Computed values

[r²SCAN] Rb₃Ta(O₂)₄(101) slab (I4̄2m): ionization potential = 3.8 eV
[r2SCAN+rVV10] Gd₄Te₇ (P2): formation energy = -1.5 eV/atom
[r²SCAN] CaMn₂Al₁₀ (Fmmm): theoretical band gap = 0.0 eV
[the RPA on formation and cohesion (on r2SCAN's orbitals)] Heusler Co2MnGa (Fm-3m): cohesive energy by the RPA = 3.60 eV per atom
[r²SCAN] Hf₂Ni (I4/mcm): formation energy = -0.3 eV/atom
[strained cells' stresses (r2SCAN)] Ag2BeSiTe4 (I-42m), temperature: 900, bands: hse06, carriers: holes, doping: 19: longitudinal modulus, as AMSET was given it = 74 GPa
[r2SCAN+rVV10] Y2ZrO5 (Pnma): volume = 12 Å³/atom
[r²SCAN] UNiIr₂ (P4/mmm): formation energy = -0.5 eV/atom
[r²SCAN] Y₅Ti₃N₈ (R3̄m): bulk modulus = 204 GPa
[r2SCAN+U] Ca₃FeSi₂O₈ (Pmc2₁): shear modulus = 42 GPa, Young's modulus = 112 GPa
[a thermal average over PBEsol's bands (fitted to HSE06's, with spin-orbit coupling)] AgCdInS₃ (Cm): holes' conductivity mass on HSE06's bands = 0.763 mₑ
[r2SCAN+rVV10] CuAu₂AsTe₄ (I4̄2m): magnetic moment = 0.0 μB/atom
[r²SCAN] KAu₃Cd₂ (Cmcm): shear modulus = 14 GPa, Young's modulus = 38 GPa
[phonons alone in r2SCAN, at 300 K] Nb₁₃In₃ (Fm3̄), spin-orbit: if heavy: phonon-limited resistivity at 300 K = 142.23 μΩ cm, mean free path of electrons at 300 K in r2SCAN, with any correction for spin-orbit coupling = 1.2 nm
[r²SCAN] CaRu₂Ge₂(001) slab (I4/mmm): work function = 2.5 eV
[r²SCAN] Mg₂Ir₆B(111) slab (Fm3̄m): surface energy = 2.1 J/m2
[r2SCAN+rVV10] Cu₂AlBS₄ (I4̄): volume = 16 Å³/atom
[Boltzmann equation in r2SCAN, with Rb's mass set to 23] Rb3Ag3P2 (R-3m), temperature: 300, mass of: Rb, mass: 23.0: share of the lattice thermal conductivity that is tunnelling between modes at 300 K by the Boltzmann equation in r2SCAN, with one element's mass changed = 14.48 %, share of the heat-carrying phonons' scattering that is by four-phonon collisions at 300 K by the Boltzmann equation in r2SCAN, with one element's mass changed = 18.2 %, free path beyond which half of the heat is carried at 300 K by the Boltzmann equation in r2SCAN, with one element's mass changed = 11.2 nm, lattice thermal conductivity along a at 300 K by the Boltzmann equation in r2SCAN, with one element's mass changed = 0.89 W/(m K), lattice thermal conductivity along b at 300 K by the Boltzmann equation in r2SCAN, with one element's mass changed = 0.89 W/(m K), lattice thermal conductivity along c at 300 K by the Boltzmann equation in r2SCAN, with one element's mass changed = 0.77 W/(m K)
[r²SCAN] Hf₂Au(107) slab (I4/mmm): surface energy = 1.9 J/m2
[r2SCAN+rVV10] CsPd₂Sb (Pmmn): bulk modulus = 37 GPa
[r2SCAN+rVV10] Li₄In₄Sn (I4/mmm): density = 5.36 g/cm³, energy above competing phases = 71 meV/atom, cohesive energy = 2.56 eV/atom, states at Fermi level = 0.30 per eV per atom
[r2SCAN+rVV10] YNi₂Si₂ (I4/mmm): shear modulus = 80 GPa, Young's modulus = 204 GPa
[r²SCAN] Ca5Al6O14 (Cmc21) (remark: without LO-TO splitting): highest zone-center phonon = 916 cm-1
[r2SCAN+D4] Cd₄O₃(OH)₂ (P3̄m1): theoretical least direct gap = 0.68 eV
[AMSET (on r2SCAN's bands)] Sr2ZnGe2OS6 (P-421m): mobility of electrons in the photodiode = 73.7 cm²/(V s), mobility of holes in the photodiode = 4.1 cm²/(V s)
[HSE06 with spin-orbit coupling where it matters, at 300 K] BeSnSb₂ (I4̄2d): density-of-states mass of the electrons in HSE06 = 0.52 mₑ
[Meep, on r2SCAN] Tl₂CuBr₄ (P4/mmm), gap: own, wavelength: 193, period: 100, width: 30, height: 150: wire-grid extinction ratio at 193 nm = 22.0 dB, wire-grid transmittance at 193 nm = 28 %
[r2SCAN+rVV10] TlNbCl₆ (C2/c): density = 4.12 g/cm³, energy above competing phases = -45 meV/atom, cohesive energy = 3.66 eV/atom
[HSE] YSb3Te6 (R3m): theoretical least direct gap = 0.73 eV, theoretical band gap with spin-orbit coupling = 0.26 eV
[r²SCAN] Sc₆Fe₂Hg (Immm): mean screening shift of Sc 2p3/2 = -0.13 eV
[r²SCAN] YBiSe3 (R3m): shear modulus = 16 GPa, Young's modulus = 39 GPa
[r²SCAN] Y₅NiS₄ (C2/m): phonon-limited resistivity at 300 K along the best direction in r2SCAN, with any correction for spin-orbit coupling = 64.80 μΩ cm